DFT results

At the PBEsol ΔSCF on r²SCAN+rVV10 geometries level, an N atom (in C12H34HfN4; bonded to H, 2 C and Hf; donating an H bond to O; N-C 1.48 to 1.49 Å, N-Hf 2.41 Å) of reacted Hf(NEtMe)4 (turned into C12H34HfN4 (with H2 from the slab, on O)) on SiO2(101) (α-cristobalite, single SiOH: 4.9 nm⁻²) (surface coverage 0.61 nm⁻²) (remark: its lab check passed, but had no case like this; other products may be lower) shows a N 1s BE (vs. E_vac of the adsorbate-free surface, one-point calibration to experiment) of 405.72 eV.
At the r²SCAN-D4//ωB97X-D3(BJ) level, the gas-phase dissociation IrBr2 → IrBr + Br (remark: not checked against measurements; includes a large, rough spin-orbit shift) shows a BDE at 0 K of 3.67 eV.
According to transition-state theory on optB88-vdW//r²SCAN+rVV10, bis(ethylcyclopentadienyl)ruthenium adsorbed on 4H-SiC(0001) with 1 ML of H (one atop each surface Si) (in-plane cell area 0.98 nm²) (remark: not checked against measurements; crowded by its periodic images; on the hexagonally stacked one of this polytype's two terraces) has an activation energy for molecular desorption from the Arrhenius equation at 250 °C of 0.78 eV, a base-10 logarithm of the rate constant for desorption of the intact molecule in s⁻¹ at 150 °C of 7.5, a base-10 logarithm of the rate constant for desorption of the intact molecule in s⁻¹ at 250 °C of 9.3, a base-10 logarithm of the rate constant for desorption of the intact molecule in s⁻¹ at 350 °C of 10.5 and a base-10 logarithm of the rate constant for desorption of the intact molecule in s⁻¹ at 450 °C of 11.3.
According to r²SCAN+rVV10, atomic N adsorbed on bare TiN(100) (coverage 0.86 per nm²) (remark: a bond of the surface opens) has a distortion energy of the surface on adsorption of 2.98 eV, an adsorbate-surface interaction energy relative to the deformed fragments of -6.82 eV, an Ec^nl contribution to E_ads of -0.10 eV, an adsorption-induced change in zero-point energy of 0.10 eV and a highest harmonic ν̃ of the adsorbate of 925 cm⁻¹.
According to harmonic transition-state theory on rev-vdW-DF2, the surface reaction SiIN(C(CH3)(NCH3))(CH3)(ads) → Me-amd(ads) + SiI(ads) on RuSi(110) (CsCl structure type, Ru/Si termination) (Me-amd: N,N'-dimethylacetamidinate) (remark: this method missed its lab check on barriers; the saddle has no imaginary mode on a rigid slab) has a 200 °C forward rate constant, log10(k/s⁻¹) of 7.7, a 300 °C forward rate constant, log10(k/s⁻¹) of 8.5, a 400 °C forward rate constant, log10(k/s⁻¹) of 9.1 and a log10 kb (s⁻¹ per site, unit coverages) at 300 °C of 10.7.
According to rev-vdW-DF2//r²SCAN+rVV10, the etch step (*Si)3SiCl + HCl(g) → (*Si)2SiCl2 + *SiH (HCl breaking the Si-Si back bond) on Si(111) capped by a monolayer of H, one on each topmost Si (1.15 nm² slab cell) (remark: r2SCAN+rVV10 missed its lab check on barriers; a higher saddle may lie on the way; a lower path may exist; other bonds change too) has a ΔE‡ relative to the adsorbed state of 1.90 eV, an energy of the TS referenced to the separated reactants of 1.72 eV and an energy barrier of the back reaction from an intermediate of 1.63 eV.
At the RPBE//rev-vdW-DF2 level, the reaction cyclo[C(CH2CH3)(O)CHCHCHCHCH]* → PhEt* + O* on Ru(0001) (PhEt: ethylbenzene) shows an energy barrier for the surface reaction from the adsorbed initial state of 0.44 eV.
According to a collision-limit estimate on ωB97M(2)//PBE0-D3(BJ), the gas-phase reaction W(CO)5(NCMe) → W(CO)5 + MeCN (NCMe: acetonitrile) (remark: not checked against measurements) has an upper bound on log10(k∞/s⁻¹) at 200 °C of 1.5, an upper bound on log10(k∞/s⁻¹) at 300 °C of 4.5 and an upper bound on log10(k∞/s⁻¹) at 400 °C of 6.5.
According to RPBE//rev-vdW-DF2, CH2CH(a) → CH2(a) + CH(a), IrAl(110), Al/Ir termination (remark: not checked against measurements) has a reaction energy at infinite separation of the adsorbed species of 0.75 eV.
At the PBEsol level, elemental iron (Fe) in Im-3m, #229 (shear plane (110), shear direction [1-11], remaining stresses zero) shows an ε⊥ (normal to the slip plane) at shear strain γ = 1.4% of 0.0 %, an ε⊥ (normal to the slip plane) at shear strain γ = 3.5% of 0.1 %, an ε⊥ (normal to the slip plane) at shear strain γ = 7% of 0.4 %, an ε⊥ (normal to the slip plane) at shear strain γ = 10.5% of 1.0 %, an ε⊥ (normal to the slip plane) at shear strain γ = 14% of 1.8 % and an ε⊥ (normal to the slip plane) at shear strain γ = 17.5% of 2.6 %.
According to RPBE, the Ir adatom on the Ir/Si-terminated (010) surface of MnP-type IrSi (unreconstructed) (remark: the same calculation in r2SCAN missed its lab check on pure metals' adatoms; the perfect crystal would probably distort at 0 K; this ideal face wouldn't be stable in equilibrium; the crystal distorts easily, so it may depend on the cell) has a migration barrier along [100] of 1.17 eV.
At the rev-vdW-DF2 level, cyclo[CH(CH2CH3)CH2CH2CH2CH2]* on Ni(111) (remark: this method missed its lab check) shows an adsorption energy E_ads (negative = bound) of -0.73 eV and a formation energy referenced to gas-phase CH4 and H2 of 3.90 eV.
At the scalar-relativistic CCSD(T) level, the I–Xe pair (neutral atoms, isolated) (lowest state identified, atoms colliding head-on, vs. initial relative kinetic energy) (remark: not checked against measurements) shows an internuclear separation at closest approach for E = 1 eV of 2.729 angstrom, an internuclear separation at closest approach for E = 3 eV of 2.422 angstrom, an internuclear separation at closest approach for E = 10 eV of 2.062 angstrom, an internuclear separation at closest approach for E = 30 eV of 1.713 angstrom, an internuclear separation at closest approach for E = 100 eV of 1.346 angstrom and an internuclear separation at closest approach for E = 300 eV of 1.038 angstrom.
According to rev-vdW-DF2, an N,N'-dimethylacetamidinate (Me-amd) adlayer on Co/Si-terminated CoSi2(110) (1.21 nm² cell, Me-amd: N,N'-dimethylacetamidinate) (remark: the surface itself rearranges; a forced packing, past saturation) has a work function at a coverage of 4.1 per nm² of 2.36 eV and a layer-averaged Bader charge of the adsorbates at a surface density of 4.1 nm⁻² of -0.75 e.
At the optB88-vdW//rev-vdW-DF2 level, the (101) surface of dinickel silicide (Ni2Si) in Pnma, #62 (outer planes as cut: Ni/Si/Ni/Ni at depths of 0.0/0.3/0.5/0.6 Å, axes: 5.0 × 3.7 × 7.0 Å) (remark: not checked against measurements) shows a WF of 5.10 eV. When Ni2Si (Pnma) is measured, the work function is 4.94 eV.
At the ωB97M-V//PBE0-D3(BJ) level, gaseous CrO2 shows an open-shell broken-symmetry singlet energy relative to the triplet of 39.7 kJ mol⁻¹.